According to DFT (r2SCAN), PaFeAl in No. 12 has a root-mean-square Fermi velocity of 2.58 10⁵ m/s, a plasma frequency along a of 2.26 eV, a plasma frequency along b of 2.15 eV and a plasma frequency along c of 2.16 eV. According to DFT (r2SCAN), RhSb in Pnma has a root-mean-square Fermi velocity of 4.91 10⁵ m/s, a plasma frequency along a of 3.35 eV, a plasma frequency along b of 3.84 eV and a plasma frequency along c of 3.42 eV. According to DFT (r2SCAN), Ti2Nb5Mo4 in C2/m has a root-mean-square Fermi velocity of 4.11 10⁵ m/s, a plasma frequency along a of 4.63 eV, a plasma frequency along b of 6.34 eV and a plasma frequency along c of 4.92 eV. According to DFT (r2SCAN), Zr2CoAl3 in R-3m has a root-mean-square Fermi velocity of 2.82 10⁵ m/s, a plasma frequency along a of 2.31 eV, a plasma frequency along b of 2.31 eV and a plasma frequency along c of 2.96 eV. According to DFT (r2SCAN), Ni3Al13 in No. 161 has a root-mean-square Fermi velocity of 4.03 10⁵ m/s, a plasma frequency along a of 3.21 eV, a plasma frequency along b of 3.21 eV and a plasma frequency along c of 3.34 eV. According to DFT (r2SCAN), Sc2Rh5Sb in Pbam has a root-mean-square Fermi velocity of 3.13 10⁵ m/s, a plasma frequency along a of 3.39 eV, a plasma frequency along b of 2.50 eV and a plasma frequency along c of 2.90 eV. At the DFT (r2SCAN) level, Ta2Rh5Ga in No. 55 shows a root-mean-square Fermi velocity of 3.58 10⁵ m/s, a plasma frequency along a of 1.44 eV, a plasma frequency along b of 1.54 eV and a plasma frequency along c of 2.05 eV.